Computed values

| crystal | symmetry | case | method | remark | result |
|---|---|---|---|---|---|
| tetragonal IrO2 (iridium oxide) | #136 | Ir-site Fe | r2SCAN | - | partial charge on iron from Bader analysis 1.88 e; Fe site moment, m(Fe) 3.99 Bohr magnetons; relaxation volume -0.8 Å^3; closest Fe-O contact 1.98 Å |
| hexagonal MoP (molybdenum phosphide) | #187 | vacancy-mediated Fe diffusion, replacing molybdenum, with a molybdenum-site vacancy as its partner | r2SCAN | - | QB(Fe, TS) from Bader charge analysis 0.52 e; m_Fe at the TS 2.12 Bohr magnetons; V_rel (saddle point) 0.1 Å^3; nearest iron-phosphorus distance at the transition state 2.32 Å; nearest iron-molybdenum distance at the transition state 2.58 Å |
| interstitial metal atom, Fe, in organosilicate low-k dielectric (SiCOH) with [CH3]/[Si] = 2/3 | - | q = +1 e, averaged over the simulation cells | r2SCAN | the glass is a bond-switching model | Fe Bader charge, transition-state configuration of migration 0.85 e; net spin moment at the transition state of migration 3 Bohr magnetons; Fe nearest-neighbor distance at the top of the migration barrier 1.90 Å; network deformation energy of the glass in the activated state of the diffusion hop 0.67 eV |
| hexagonal Pd2Si (palladium silicide) | #189 | Pd-site Fe, most favorable crystallographically distinct site | r2SCAN | - | partial charge on iron from Bader analysis 0.64 e; Fe site moment, m(Fe) 2.95 Bohr magnetons; relaxation volume -0.6 Å^3; closest Fe-Si contact 2.67 Å; closest Fe-Pd contact 2.72 Å |
| tetragonal Ru2Al3 | #139 | vacancy-mediated Fe diffusion, replacing aluminum, with an aluminum-site vacancy as its partner | r2SCAN | - | Q_Bader(Fe), lowest-energy state 0.10 e; Fe magnetic moment in the lowest-energy configuration 3.03 Bohr magnetons; relaxation volume Ω_rel of the lowest-energy state -7.5 Å^3; minimum Fe-Ru distance in the ground state 2.48 Å; minimum Fe-Al distance in the ground state 2.63 Å |
| TiTaN2 | I41/amd | Fe migration by the vacancy mechanism, an ordered alloy, on N's site, paired with a vacancy of N | r2SCAN | - | Q_Bader(Fe), lowest-energy state -1.50 e; Fe magnetic moment in the lowest-energy configuration 0 Bohr magnetons; relaxation volume Ω_rel of the lowest-energy state 7.4 Å^3; minimum Fe-Ti distance in the ground state 2.15 Å; minimum Fe-Ta distance in the ground state 2.25 Å |